Relaxed structures from a DFT study of Al on Zn's site next to N on Se's site in ZnSe (F-43m)

They can include metastable forms, forms that only their symmetry keeps from distorting, and reference structures, such as a clean host or a free molecule. Many lattices were held, and may come from another functional. Learned potentials proposed many of the starting structures, and made any amorphous part.

A supercell with the defect (1 Al, 1 N, 31 Se and 31 Zn atoms), relaxed in r2SCAN:
64
Lattice="0 11.333 0 -11.333 0 0 0 0 11.333" pbc="T T T"
Zn -5.672 0.023 0.027
Zn -0.001 0.002 0.007
Zn -8.477 2.828 0.026
Zn -2.817 2.875 0.014
Zn -5.625 5.683 0.014
Zn -0.032 5.659 0.035
Zn -8.498 8.498 0.007
Zn -2.841 8.468 0.035
Se -9.911 1.433 1.432
Se -9.906 7.075 1.431
Se -7.067 9.921 1.432
Se -1.424 9.927 1.43
Se -4.274 1.522 1.516
Se -6.978 4.226 1.516
Se -1.474 4.279 1.488
Se -4.221 7.026 1.488
Zn -8.478 0.022 2.832
Zn -0.031 2.836 2.84
Zn -5.664 8.469 2.84
Zn -2.817 0.014 2.877
Zn -8.486 5.682 2.877
Zn -0.042 8.458 2.86
Al -5.414 3.086 3.081
Zn -3.127 5.372 3.084
Se -6.976 1.524 4.217
N -4.343 4.157 4.157
Se -1.503 6.997 4.224
Se -1.474 1.489 4.278
Se -9.919 4.251 4.251
Se -7.01 7.025 4.278
Se -9.906 9.926 4.254
Se -4.248 9.914 4.25
Zn -3.132 3.077 5.373
Zn -5.422 5.368 5.373
Zn -5.626 0.017 5.686
Zn -0.032 0.031 5.664
Zn -8.482 2.874 5.686
Zn -0.04 5.663 5.668
Zn -8.468 8.468 5.663
Zn -2.837 8.46 5.668
Se -4.217 1.49 7.023
Se -1.503 4.221 6.991
Se -7.009 4.283 7.023
Se -4.279 6.999 6.993
Se -9.904 1.433 7.071
Se -9.917 7.073 7.072
Se -7.067 9.929 7.071
Se -1.427 9.915 7.073
Zn -8.497 0.002 8.502
Zn -2.839 0.031 8.476
Zn -5.662 2.837 8.47
Zn -0.04 2.856 8.46
Zn -8.468 5.661 8.475
Zn -2.833 5.667 8.456
Zn -5.644 8.46 8.462
Zn -0.006 8.493 8.497
Se -7.065 1.434 9.918
Se -1.422 1.434 9.925
Se -9.906 4.255 9.923
Se -4.244 4.256 9.906
Se -7.066 7.078 9.926
Se -1.426 7.073 9.913
Se -9.914 9.918 9.917
Se -4.245 9.927 9.925

A supercell with the defect (1 Al, 1 N, 31 Se and 31 Zn atoms), relaxed in HSE06:
64
Lattice="0 11.333 0 -11.333 0 0 0 0 11.333" pbc="T T T"
Zn -5.672 0.027 0.029
Zn -0.002 0.003 0.008
Zn -8.473 2.828 0.029
Zn -2.815 2.873 0.018
Zn -5.628 5.684 0.017
Zn -0.029 5.656 0.032
Zn -8.498 8.499 0.008
Zn -2.844 8.469 0.033
Se -9.911 1.433 1.433
Se -9.906 7.074 1.43
Se -7.067 9.921 1.433
Se -1.425 9.926 1.431
Se -4.278 1.527 1.523
Se -6.972 4.221 1.523
Se -1.473 4.279 1.489
Se -4.222 7.026 1.489
Zn -8.473 0.026 2.832
Zn -0.027 2.839 2.843
Zn -5.661 8.473 2.843
Zn -2.814 0.017 2.875
Zn -8.482 5.685 2.875
Zn -0.042 8.457 2.863
Al -5.412 3.087 3.082
Zn -3.132 5.368 3.076
Se -6.971 1.53 4.213
N -4.344 4.152 4.152
Se -1.508 6.993 4.219
Se -1.473 1.489 4.28
Se -9.915 4.253 4.252
Se -7.009 7.026 4.279
Se -9.905 9.927 4.251
Se -4.248 9.918 4.252
Zn -3.136 3.071 5.368
Zn -5.425 5.363 5.366
Zn -5.63 0.021 5.687
Zn -0.029 0.029 5.663
Zn -8.479 2.873 5.687
Zn -0.041 5.663 5.667
Zn -8.469 8.469 5.662
Zn -2.838 8.459 5.667
Se -4.218 1.492 7.024
Se -1.508 4.216 6.988
Se -7.007 4.283 7.023
Se -4.285 6.994 6.989
Se -9.904 1.433 7.072
Se -9.919 7.073 7.072
Se -7.068 9.929 7.072
Se -1.428 9.914 7.072
Zn -8.497 0.003 8.503
Zn -2.841 0.031 8.474
Zn -5.659 2.841 8.474
Zn -0.04 2.86 8.46
Zn -8.467 5.66 8.472
Zn -2.834 5.666 8.454
Zn -5.642 8.459 8.46
Zn -0.008 8.492 8.497
Se -7.065 1.435 9.919
Se -1.423 1.433 9.925
Se -9.903 4.254 9.924
Se -4.243 4.256 9.91
Se -7.067 7.077 9.926
Se -1.428 7.072 9.913
Se -9.916 9.918 9.917
Se -4.248 9.928 9.925

A supercell with the defect (1 Al, 1 N, 31 Se and 31 Zn atoms), relaxed in PBEsol:
64
Lattice="0 11.333 0 -11.333 0 0 0 0 11.333" pbc="T T T"
Zn -5.679 0.021 0.025
Zn -0.004 -0.001 0.007
Zn -8.479 2.822 0.024
Zn -2.812 2.872 0.016
Zn -5.627 5.687 0.015
Zn -0.031 5.654 0.033
Zn -8.501 8.495 0.008
Zn -2.846 8.469 0.033
Se -9.915 1.431 1.432
Se -9.91 7.073 1.431
Se -7.069 9.918 1.432
Se -1.427 9.924 1.43
Se -4.267 1.513 1.507
Se -6.986 4.233 1.507
Se -1.474 4.278 1.491
Se -4.221 7.025 1.49
Zn -8.479 0.021 2.829
Zn -0.029 2.837 2.844
Zn -5.662 8.471 2.844
Zn -2.814 0.016 2.876
Zn -8.484 5.686 2.877
Zn -0.043 8.458 2.862
Al -5.411 3.089 3.081
Zn -3.127 5.373 3.083
Se -6.983 1.517 4.222
N -4.333 4.167 4.166
Se -1.506 6.995 4.225
Se -1.474 1.491 4.28
Se -9.917 4.252 4.252
Se -7.008 7.025 4.28
Se -9.908 9.925 4.253
Se -4.248 9.916 4.252
Zn -3.132 3.078 5.371
Zn -5.421 5.368 5.372
Zn -5.627 0.021 5.689
Zn -0.03 0.029 5.664
Zn -8.478 2.873 5.689
Zn -0.039 5.662 5.668
Zn -8.47 8.47 5.664
Zn -2.839 8.461 5.669
Se -4.214 1.494 7.023
Se -1.505 4.22 6.99
Se -7.005 4.286 7.023
Se -4.281 6.997 6.992
Se -9.904 1.433 7.071
Se -9.918 7.073 7.072
Se -7.067 9.929 7.071
Se -1.427 9.915 7.072
Zn -8.498 0.002 8.502
Zn -2.839 0.031 8.474
Zn -5.657 2.842 8.473
Zn -0.039 2.859 8.46
Zn -8.468 5.661 8.474
Zn -2.833 5.668 8.456
Zn -5.643 8.462 8.461
Zn -0.008 8.491 8.497
Se -7.065 1.435 9.915
Se -1.42 1.434 9.922
Se -9.905 4.254 9.921
Se -4.24 4.258 9.909
Se -7.067 7.079 9.923
Se -1.427 7.073 9.914
Se -9.915 9.917 9.916
Se -4.246 9.928 9.922

A supercell with the defect (1 Al, 1 N, 31 Se and 31 Zn atoms), relaxed in RPBE:
64
Lattice="0 11.333 0 -11.333 0 0 0 0 11.333" pbc="T T T"
Zn -5.672 0.027 0.029
Zn 0.001 0.001 0.01
Zn -8.474 2.829 0.029
Zn -2.812 2.873 0.018
Zn -5.626 5.686 0.017
Zn -0.028 5.655 0.032
Zn -8.499 8.5 0.009
Zn -2.845 8.471 0.033
Se -9.911 1.433 1.434
Se -9.906 7.075 1.431
Se -7.067 9.921 1.434
Se -1.425 9.927 1.431
Se -4.278 1.522 1.515
Se -6.978 4.222 1.515
Se -1.472 4.284 1.49
Se -4.216 7.028 1.491
Zn -8.474 0.026 2.837
Zn -0.028 2.837 2.843
Zn -5.663 8.472 2.843
Zn -2.814 0.019 2.876
Zn -8.481 5.686 2.876
Zn -0.044 8.456 2.865
Al -5.42 3.08 3.071
Zn -3.131 5.369 3.073
Se -6.975 1.525 4.214
N -4.348 4.152 4.15
Se -1.512 6.988 4.214
Se -1.472 1.491 4.285
Se -9.916 4.252 4.252
Se -7.009 7.028 4.286
Se -9.907 9.926 4.252
Se -4.248 9.917 4.252
Zn -3.135 3.07 5.367
Zn -5.43 5.365 5.367
Zn -5.627 0.023 5.689
Zn -0.028 0.028 5.664
Zn -8.477 2.874 5.69
Zn -0.043 5.662 5.668
Zn -8.472 8.472 5.664
Zn -2.839 8.456 5.668
Se -4.208 1.494 7.024
Se -1.509 4.209 6.985
Se -7.006 4.292 7.024
Se -4.29 6.989 6.986
Se -9.903 1.434 7.072
Se -9.92 7.072 7.072
Se -7.066 9.93 7.072
Se -1.428 9.913 7.072
Zn -8.496 0.004 8.504
Zn -2.84 0.03 8.478
Zn -5.658 2.842 8.472
Zn -0.041 2.86 8.46
Zn -8.47 5.661 8.477
Zn -2.831 5.667 8.452
Zn -5.639 8.459 8.46
Zn -0.008 8.492 8.498
Se -7.063 1.437 9.916
Se -1.419 1.432 9.927
Se -9.905 4.253 9.922
Se -4.24 4.258 9.909
Se -7.067 7.08 9.927
Se -1.427 7.073 9.913
Se -9.915 9.918 9.916
Se -4.248 9.928 9.924
